Simulation summary

Q: What does r²SCAN give for Pb2SiGe2 in Cm (-1% uniaxial strain along [100])?
A: The longest distance from Ge to its first shell of neighbours is 2.770 Å and the mean transverse strain is 0.251 %.